{"compound": "isolated neutral Si–W atom pair", "system": "lowest electronic state found, relative to the separate atoms", "method": "scalar-relativistic PBE0", "remark": "not checked against measurements; lacks spin-orbit coupling, which matters here", "pair potential V(r) at r = 1.5 Å [eV]": 10.93, "pair potential V(r) at r = 1.6 Å [eV]": 5.853, "pair potential V(r) at r = 1.8 Å [eV]": 0.265, "pair potential V(r) at r = 2 Å [eV]": -1.935, "pair potential V(r) at r = 2.2 Å [eV]": -2.726}
{"compound": "bare Cu(111)", "system": "reaction HfCl4 → HfCl3* + Cl* (dissociative adsorption), 0.88 nm² cell", "method": "r2SCAN+rVV10", "d(Hf–Cl) at the TS (bond cleaved) [Å]": 3.04, "lower bound on the TS imaginary frequency [cm⁻¹]": 39}
{"compound": "otherwise bare β2(2×4)-reconstructed GaAs(001) surface", "system": "reaction Ga(CH3)2* → GaCH3* + CH3* (decomposition of an adsorbed fragment; the group's CH3 moves to a surface Ga atom that is two bonds from its site, and its Ga atom bonds to a surface As atom that is bonded to its site) at a threefold atom at the trench's edge and the dimer atom that it bears (Ga-CH3 and As-Ga(CH3)2), 2.55 nm² cell", "method": "RPBE//r2SCAN+rVV10", "remark": "r2SCAN+rVV10 missed its lab check on barriers; the surface rearranged as it relaxed", "reaction barrier [eV]": 1.32, "reverse barrier height E_b,rev [eV]": 0.99}
{"compound": "wurtzite AlN", "space_group": "P63mc", "system": "O on N's site next to a vacancy of N, charge +1, spin 1/2, about Cs symmetry, nucleus: Al with 3 N at 1.85 to 1.86 Å and 1 O at 1.90 Å, 3.19 Å from the atom with the most spin", "method": "DD-PBE0 on HSE06 geometries", "quadrupole coupling constant C_Q(²⁷Al) [MHz]": 14.2, "Voronoi spin population of the atom [electrons]": 0.006}
{"compound": "zinc-blende BP", "space_group": "F-43m", "system": "Si on B's site, charge +1", "method": "HSE06 hybrid DFT", "Si–P distance to the 4 nearest P neighbors [Å]": 2.16, "harmonic silicon–phosphorus stretch constant for the 4 closest phosphorus atoms [eV/Å²]": 15.2}
{"compound": "the gas-phase addition WOF4 + HI → W(OH)F4I", "method": "r2SCAN-D4//ωB97X-D3(BJ)", "remark": "not checked against measurements", "activation enthalpy ΔH‡ at 298 K for the singlet pathway from isolated reactants [kJ mol⁻¹]": 74.8}
{"compound": "reaction of [Fe(H₂O)₆]³⁺ with C₆H₅N₃ in water to yield [Fe(C₆H₅N₃)(H₂O)₅]³⁺ and H₂O", "system": "ligand, in any protonation state: benzotriazole", "method": "ωB97M-V/SMD//B3LYP-D4 with 12 explicit outer waters", "remark": "this method missed its lab check; the method's mean absolute error on like measurements is 1.8 log units", "log10 K_assoc at T = 25 °C": 0.1, "standard-state reaction Gibbs free energy (25 °C) [kJ mol⁻¹]": -0.3}
{"compound": "aqueous cleavage of the Si-C bond of Si(OH)3-C≡CH (a cluster model of a low-k film, as made or after a plasma) by F⁻", "system": "3 further explicit waters, etchant at 1 mol/L, associative path", "method": "ωB97M-V/C-PCM//B3LYP-D4", "remark": "this method missed its lab check; the change with temperature is unreliable; B3LYP-D4 and ωB97M-V disagree, so the saddle may be misplaced", "decadic logarithm of the Eyring–Polanyi rate per bond in s⁻¹ at 80 °C with etchant at 1 mol dm⁻³": 4.5}
{"compound": "freestanding ZrO₂ membrane with (-101) faces and 7 cation layers, derived from the monoclinic P21/c polymorph", "system": "bare", "method": "r2SCAN+rVV10", "remark": "not checked against measurements; the k-mesh can miss a band edge", "mean electron affinity χ of the two faces, referenced to the bulk conduction band minimum [eV]": 2.54}
{"compound": "MeSO3H adsorbed on TiN(111), with a full layer of O in the places of the next N", "system": "coverage 1.08 per nm², reacted: split into CH3SO3 (on Ti) and H (on O), 1 O-H bond opened", "method": "rev-vdW-DF2", "remark": "not checked against measurements; an idealized termination; other products may be lower", "ΔE_ads, reactive, from the gas phase (exothermic < 0) [eV]": -1.41}
{"compound": "gas-phase reaction Rh(iPr-amd)(cod) + H2 → RhH(cod) + HiPr-amd", "system": "cod: 1,5-cyclooctadiene, iPr-amd: N,N'-diisopropylacetamidinato", "method": "r2SCAN-D4//PBE0-D3(BJ)", "remark": "not checked against measurements; the saddle lies below the separated products; oxidative addition wasn't searched", "one-step barrier height in enthalpy at 298 K with respect to the free reactants [kJ mol⁻¹]": 62.8}
{"compound": "Sn-O bond breaking by HF(aq) in SnO₂ modeled as a Sn(OH)₃-OSn(OH)₃ cluster", "system": "no further explicit waters, etchant at 1 mol/L, a path on which the metal first binds the new group", "method": "ωB97M-V/SMD//B3LYP-D4", "remark": "this method missed its lab check; the change with temperature is unreliable; the metal has fewer neighbors than in many solids, so may react far more easily than its film; the metal may hold too few waters; ωB97M-V's barriers on metals are below measured ones; forms with a further bridge, which can be much lower, were left out", "Gibbs energy of activation at 80 °C taken as the largest increase from the reactants or any preceding minimum [kJ mol⁻¹]": 66.8, "decadic logarithm of the Eyring–Polanyi rate per bond in s⁻¹ at 80 °C with etchant at 1 mol dm⁻³": 3.0}
{"compound": "Si0.5Ge0.5(100)-(2×1), with one H on each dimer atom", "system": "C atom (in C3H7O; bonded to 3 H and C; one of 2 alike) of reacted acetone (turned into C3H7O (with H from the slab, on Si)), coverage 0.82 per nm²", "method": "PBEsol ΔSCF on r2SCAN+rVV10 geometries", "remark": "not checked against measurements; one random arrangement of the alloy; other products may be lower", "core-level C 1s binding-energy shift (relative to C bonded to 3 H and C in gaseous acetone) [eV]": -1.78}
{"compound": "Zr-N bond breaking by aqueous H₃PO₄ etchant on surface-oxidized Zr nitride (surface cluster model Zr(OH)₃-NH₂)", "system": "3 further explicit waters, etchant at 1 mol/L, a path on which the metal first binds the new group", "method": "ωB97M-V/C-PCM//B3LYP-D4", "remark": "this method missed its lab check; the metal has fewer neighbors than in many solids, so may react far more easily than its film; the metal may hold too few waters; ωB97M-V's barriers on metals are below measured ones", "Gibbs energy of activation at 25 °C taken as the largest increase from the reactants or any preceding minimum [kJ mol⁻¹]": 57.8, "decadic logarithm of the Eyring–Polanyi rate per bond in s⁻¹ at 25 °C with etchant at 1 mol dm⁻³": 2.7}
{"compound": "bare W(110) versus amorphous SiO2 with 4.1 OH per nm²", "system": "initial uptake of WCl5 after the inhibitor bis(dimethylamino)dimethylsilane (100 Pa; a layer with a one-molecule gap in each cell wherever it stays), precursor at 10 Pa", "method": "transition-state theory on rev-vdW-DF2//r2SCAN+rVV10 (no better than guessing on published processes)", "remark": "this method missed its lab check on sticking probabilities; first steps on ideal surfaces, not a film's selectivity; one patch of a glass that a learned potential made; the slab has a lower form; this approach missed its lab check on selectivity; uptake on W(110) may be too high", "log10(R_W(110)/R_SiO₂) for uptake at 250 °C": 7.0}
{"compound": "the second transition state in the aqueous cleavage of the Si-N bond of Si(NHSiH3)(OH)2-NHSiH3 (a cluster model of silicon nitride) by F⁻", "system": "3 further explicit waters, etchant at 1 mol/L, associative path; at this point: H transfer", "method": "B3LYP-D4/C-PCM", "Si–N distance to the leaving group [Å]": 1.905, "imag. freq. (abs. value) [cm⁻¹]": 950}
{"compound": "ligand dissociation Ru(CH₂C(CH)CH₂)(C₆H₆)* → Ru(C₆H₆)* + CH₂C(CH)CH₂* on the (0001) facet of Ru", "method": "rev-vdW-DF2", "remark": "this method missed its lab check", "activation energy (E_a) relative to the adsorbed reactant state [eV]": 0.33}
{"compound": "Si(100)-(2×1), with one H on each dimer atom, then modified (H replaced by F: 1.7 per nm²)", "system": "recoil ejection of SiF from the surface, kick along the outward normal to the group SiF as a whole, which has 3 Si-Si bonds to the surface and whose Si lies 1.51 Å below the highest atom, 1.18 nm² cell at 0 K, one trajectory after a recoil of 8.683 eV", "method": "r2SCAN molecular dynamics", "spin magnetic moment within the atom-centered spheres of the SiF at 8.8 fs into the trajectory [μ_B]": 0.00, "spin magnetic moment within the atom-centered spheres of the SiF at 19.3 fs into the trajectory [μ_B]": 0.00, "spin magnetic moment within the atom-centered spheres of the SiF at 29.8 fs into the trajectory [μ_B]": 0.00, "spin magnetic moment within the atom-centered spheres of the SiF at 44.8 fs into the trajectory [μ_B]": 0.00, "spin magnetic moment within the atom-centered spheres of the SiF at 61.3 fs into the trajectory [μ_B]": 0.00, "spin magnetic moment within the atom-centered spheres of the SiF at 79.3 fs into the trajectory [μ_B]": 0.00}
{"compound": "the gas-phase dissociative electron attachment e⁻ + Si(NH2)(OMe) → Si(OMe) + NH2⁻", "method": "CCSD(T)//ωB97X-D3(BJ)", "remark": "not checked against measurements", "thermochemical threshold at 0 K [eV]": 3.72}
{"compound": "H-covered GaN(0001) surface", "system": "reaction InCH3(g) + H* → InH(CH3)* (insertion in a surface bond) at a surface Ga atom, H on three top atoms in four, 1.05 nm² cell", "method": "transition-state theory on rev-vdW-DF2//r2SCAN+rVV10", "remark": "not checked against measurements", "log10 of the rate in s⁻¹ per unoccupied site for gas-phase reactant at 1 Torr crossing the barrier at 700 °C": 3.8, "log10 of the rate in s⁻¹ per unoccupied site for gas-phase reactant at 1 Torr crossing the barrier at 900 °C": 3.6, "log10 of the rate in s⁻¹ per unoccupied site for gas-phase reactant at 1 Torr crossing the barrier at 1100 °C": 3.5, "lg(k/s⁻¹), adsorbed state → TS, at 700 °C": 5.0, "lg(k/s⁻¹), adsorbed state → TS, at 900 °C": 6.3, "lg(k/s⁻¹), adsorbed state → TS, at 1100 °C": 7.3}
{"compound": "hydrolytic cleavage of the silicon–carbon bond of the low-k organosilicate model compound Si(OH)₃-CH₃ by H₃O⁺ in aqueous acid", "system": "3 further explicit waters, etchant at 1 mol/L, dissociative path", "method": "ωB97M-V/SMD//B3LYP-D4", "remark": "this method missed its lab check; probably too high, as the hydronium must stay beside the bond", "Gibbs energy of activation at 25 °C taken as the largest increase from the reactants or any preceding minimum [kJ mol⁻¹]": 177.1, "decadic logarithm of the Eyring–Polanyi rate per bond in s⁻¹ at 25 °C with etchant at 1 mol dm⁻³": -18.2, "log_10 of the per-bond second-order Eyring rate constant (M⁻¹ s⁻¹) at 25 °C in the dilute limit": -18.2}
{"compound": "fragmentation of an isolated W(OH)₂ molecule into W(OH)⁻ and OH upon electron attachment", "method": "r2SCAN-D4//ωB97X-D3(BJ)", "remark": "not checked against measurements; a ground state's spin is unsure", "thermochemical threshold at 0 K [eV]": 4.31}
{"compound": "gas-phase reaction Mg(EtCp)2 + HF → Mg(EtCp)F + EtCpH", "method": "ωB97M-V//PBE0-D3(BJ)", "remark": "not checked against measurements", "enthalpy of reaction at 298 K [kJ mol⁻¹]": -27.5, "reaction Gibbs energy, Δ_rG, at T = 298 K and p = 1 bar [kJ mol⁻¹]": -45, "reaction Gibbs energy, Δ_rG, at T = 500 K and p = 1 bar [kJ mol⁻¹]": -57, "reaction Gibbs energy, Δ_rG, at T = 700 K and p = 1 bar [kJ mol⁻¹]": -69}
{"compound": "polar orthorhombic (Pca21) ZrO2 with Gd on 6.25% of the cation sites and compensating vacancies on 1.56% of the O sites", "system": "(111) film at -1% biaxial strain, one quasi-random Zr30Gd2O63 cell, uniform polarization reversal with oxygen crossing the cation planes, through Pbcm", "method": "r2SCAN+rVV10", "remark": "4f levels left out", "saddle-point volume per cation site [Å3]": 33.41, "calculated electronic band gap (at the transition state) [eV]": 3.53}
{"compound": "a-SiOCN containing 11 at.% H (Si₄₀O₄₀N₁₈C₁₀H₁₄ cell)", "system": "reaction Si-O + H2 → Si-H + H-O of one molecule with one Si-O bond, at one 1.63 Å bond picked as typical, with the attacked Si bonded to 3 O and 1 C, and the leaving O to 2 Si at an angle of 160° to the bond", "method": "transition-state theory on r2SCAN+rVV10", "remark": "not checked against measurements; the glass is a bond-switching model; no tunnelling or back reaction", "log10 prefactor (s⁻¹, incl. ZPE term, 25 °C)": 10.8, "common logarithm of the rate constant in s⁻¹ at T = 400 °C, given a molecule neighboring the bond": -8.6, "decadic logarithm of the rate in s⁻¹, normalised per bond, with the dissolved molecules in equilibrium with 1 bar of gas at 400 °C": -16.0, "log10 prefactor (s⁻¹, incl. ZPE term, 400 °C)": 11.2, "common logarithm of the rate constant in s⁻¹ at T = 900 °C, given a molecule neighboring the bond": -0.1, "decadic logarithm of the rate in s⁻¹, normalised per bond, with the dissolved molecules in equilibrium with 1 bar of gas at 900 °C": -6.5}
{"compound": "reaction Mo(CH3NCH2)(N(CH3)2)3* → Mo(N(CH3)2)3* + CH3NCH2* on Mo(110)", "method": "RPBE//rev-vdW-DF2", "activation energy (E_a) relative to the adsorbed reactant state [eV]": 0.29}
{"compound": "O_i in a-In-Zn-O (In:Zn = 1:1)", "system": "at a site where it rests at charge 0 as a peroxide ion, with O bonded to In at 2.16 Å, In at 2.16 Å, and O bonded to Zn at 2.01 Å, In at 2.23 Å", "method": "DD-PBE0", "remark": "a learned potential made the glass; not checked against measurements, and a related check on crystals missed; a single hole may be bound too weakly; one site in one model", "(0/-1) thermodynamic transition level below the conduction band edge [eV]": 0.15, "(-1/-2) thermodynamic transition level below the conduction band edge [eV]": 1.43, "(0/-1) thermodynamic transition level above the valence band edge [eV]": 2.61, "(-1/-2) thermodynamic transition level above the valence band edge [eV]": 1.33}
{"compound": "CaSi₂ (calcium disilicide)", "space_group": "R-3m", "system": "silicon-on-calcium-site plus calcium monovacancy pair", "method": "DFT (PBEsol)", "remark": "the same calculation in r2SCAN missed its lab check on diffusion in compounds; a lower path may exist", "migration barrier in the basal plane [eV]": 0.84, "activation enthalpy of diffusion perpendicular to c, ΔH_f + ΔH_m, at stoichiometry and 300 °C [eV]": 2.99, "basal-plane migration barrier relative to the lowest metastable state on the path [eV]": 0.82}
{"compound": "Co at the Σ7 (321)[-111] symmetric tilt grain boundary in bcc W", "system": "substituting for W, 5.32 solute atoms per nm²", "method": "PBEsol + Landauer transport", "remark": "the same calculation in r2SCAN missed its lab check on pure metals' clean boundaries; the solute changed the boundary's structure; what a magnetic solute adds depends strongly on the functional; the functionals differ on the solute's moment; may not be converged; its magnetic state is unsure", "change in specific resistance relative to the clean grain boundary [fΩ m²]": 0.38, "resistance-area product [fΩ m²]": 1.48, "mean probability of electron backscattering at the interface [%]": 57.5, "specific Landauer conductance (per unit area) [×10¹⁵ S/m²]": 0.3885}
{"compound": "*CH₃CH₂CH₃ → *CH₃CH₂CH₂ + *H on theta-CuAl₂(001) (Al-terminated)", "method": "r2SCAN+rVV10//rev-vdW-DF2", "remark": "the same calculation in rev-vdW-DF2 missed its lab check", "activation energy (E_a) relative to the adsorbed reactant state [eV]": 1.37, "saddle-point energy with respect to the gaseous reactant [eV]": 1.09}
{"compound": "the gas-phase dissociative electron attachment e⁻ + AgBr → Ag⁻ + Br", "method": "B2GP-PLYP-D3(BJ)//ωB97X-D3(BJ)", "remark": "not checked against measurements; includes a large, rough spin-orbit shift", "thermochemical threshold at 0 K [eV]": 1.59}
{"compound": "a-InGaZnO₄ (cooling rate 3 K/ps)", "system": "O atom (bonded to 1 In, 1 Ga and 2 Zn; 3.16 Å from the defect) at an O vacancy (charge 0; the missing O was bonded to 1 Ga and 3 Zn; nearest metals Ga at 1.6 Å, Zn at 1.8 Å, Zn at 1.8 Å, Zn at 3.1 Å and Ga at 3.4 Å)", "method": "r2SCAN meta-GGA", "remark": "not checked against measurements; a learned potential made the glass; with the core hole its sign may differ", "initial-state O 1s core-level binding energy shift relative to the O average in the defect-free film [eV]": 0.44, "initial-state chemical shift of the O 1s XPS binding energy from the same atom's defect-free value [eV]": -0.07}